First-principles data

## magnesium iridium antimonide (MgIrSb) in F-43m
PBE results
formation energy: -0.37 eV atom⁻¹

## barium erbium nickel oxide (BaEr₂NiO₅) in Immm
PBE results
formation energy: -2.72 eV atom⁻¹

## rubidium potassium mercury bromide (RbKHgBr₄) in Cmcm
r2SCAN results
formation energy: -1.36 eV atom⁻¹

## CaMoSiN4 in I-4
PBE results
formation energy: -0.78 eV atom⁻¹

## silver molybdenum fluoride (AgMoF₈) in P4/n
r2SCAN+U results
formation energy: -2.14 eV atom⁻¹

## cesium copper bromide (CsCuBr₃) in C222₁
r2SCAN+rVV10 results
formation energy: -1.11 eV atom⁻¹

## Pr-Cu-Ga compound PrCuGa in Imm2
r2SCAN results
formation energy: -0.50 eV atom⁻¹

## uranium iridium germanide (U₃Ir₄Ge₄) in Immm
r2SCAN results
formation energy: -0.64 eV atom⁻¹

## Cs-Sm-Pb compound CsSmPb in P4/nmm
r2SCAN results
formation energy: -0.46 eV atom⁻¹

## Ni9O10 in C2/m
r2SCAN+U results
formation energy: -1.14 eV atom⁻¹

## Be₄TeO₇ in F-43m
r2SCAN results
formation energy: -2.36 eV atom⁻¹

## potassium sodium aluminum hydride (KNaAl₂H₈) in R-3
r2SCAN results
formation energy: -0.22 eV atom⁻¹

## TcN in P63mc, no spin
r2SCAN results
formation energy: 0.00 eV atom⁻¹

## ZrCuSiAs-type LaZnAsO
r2SCAN results
formation energy: -2.09 eV atom⁻¹

## KSrTiNbO6 in R3m
r2SCAN results
formation energy: -3.10 eV atom⁻¹

## rubidium platinum oxide (Rb₂Pt₃O₄) in R-3m
HSE06 results
formation energy: -0.76 eV atom⁻¹